Computed values

When Ti2TaNbGe4As4 (#107) is calculated with TM, the formation energy per atom is -0.63 eV atom⁻¹. When Rb2AuBr (#63) is calculated with r2SCAN+SOC, the formation energy per atom is -1.17 eV atom⁻¹. We ran DFT-HSE06 on TiNi2Al9 (P-1) and found that its formation energy per atom is -0.24 eV atom⁻¹. When Zn9AlGa2 (#2) is calculated with DFT-HSE06, the formation energy per atom is 0.03 eV atom⁻¹. When SrScZn2Ga2 (#164) is calculated with r2SCAN+rVV10 (remark: doubtful: it includes the strain energy of another functional's geometry), the formation energy per atom is -0.55 eV atom⁻¹. When Ta2NbCN2 (#44) is calculated with DFT-r2SCAN, the formation energy per atom is -1.03 eV atom⁻¹. When In3B4P6As (#160) is calculated with DFT-PBEsol, the formation energy per atom is 0.11 eV atom⁻¹. When K4SeTe (#166) is calculated with mBEEF, the formation energy per atom is -1.23 eV atom⁻¹.